DFT results

Crystal	Space group	Functional	Remark	net magnetization [μ_B/atom]	lab value
orthorhombic Cd$_{2}$GeO$_{4}$	Pnma, #62	HSE06	-	0.00	-
trigonal Mo$_{2}$Si	P$\bar{3}$1m, #162	r²SCAN	-	0.00	-
orthorhombic Al$_{8}$Fe$_{2}$Ce	Pbam, #55	r²SCAN	-	0.00	-
monoclinic NbFeNiO$_{4}$F$_{2}$	Pm, #6	r2SCAN+U	-	0.00	-
NaSrTa2O6F	Imma	r²SCAN	-	0.00	-
Pa5Zn	C2/m	r²SCAN	-	0.00	-
hexagonal Al$_{2}$Ag$_{3}$Na	P6/mmm, #191	r²SCAN	-	0.00	-
monoclinic B$_{4}$C	Cm, #8	r²SCAN	-	0.00	-
Ag2CuAsS4	I-4	HSE06	-	0.00	-
Bi2Ga2Al2O9	Pbam	r2SCAN+U	-	0.00	-
α-LaB$_{3}$O$_{6}$	-	r²SCAN	-	0.00	-
trigonal Zr$_{3}$LiTe$_{6}$	P$\bar{3}$1m, #162	rev-vdW-DF2	-	0.00	-
2H-WSe$_{2}$	-	r2SCAN+D4	-	0.00	-
Fe2C	Pnnm	OFR2	-	1.14	Fe2C (χ, C2/c): saturation moment per atom = 1.17 μB
cubic Sn$_{4}$Ni$_{3}$Th$_{3}$	I$\bar{4}$3d, #220	r²SCAN	-	0.00	-
orthorhombic Hf$_{3}$BN$_{2}$	Cmcm, #63	r²SCAN	-	0.00	-
triclinic GaSrSbO$_{5}$	P$\bar{1}$, #2	r²SCAN	-	0.00	-
Mg2Si5N8	Cc	HSE06	-	0.00	-
MgCdBr4	R-3m	r2SCAN+rVV10	-	0.00	-
orthorhombic CuRhCa	Pnma, #62	r²SCAN	-	0.00	-
monoclinic Al$_{4}$BaO$_{7}$	C2/c, #15	HSE06	-	0.00	-
orthorhombic TiGeO$_{4}$	Cmmm, #65	r2SCAN+rVV10	-	0.00	-
tetragonal PdZr$_{2}$Sb$_{3}$	P$\bar{4}$m2, #115	r²SCAN	-	0.00	-
tetragonal KRbTe	P4/nmm, #129	HSE06+D3	-	0.00	-
VCo4Zn3	P4/mmm	r²SCAN	-	0.00	-
orthorhombic Cu$_{2}$LiO$_{2}$	Pnma, #62	r²SCAN	-	0.00	-
La2PtAl6Ge4	R-3m	r²SCAN	-	0.00	-
Mg2Cd3Se5	Cmc21	r²SCAN	-	0.00	-
rhombohedral ReIn$_{6}$O$_{12}$	R$\bar{3}$, #148	r²SCAN	the magnetic order is undecided	0.05	-
monoclinic Y$_{3}$P$_{2}$Se	C2/m, #12	r²SCAN	-	0.00	-
Tl2HgSiSe4	I-42m	r2SCANh	-	0.00	-
orthorhombic Bi$_{2}$Ca$_{3}$O	Pbam, #55	r²SCAN	-	0.00	-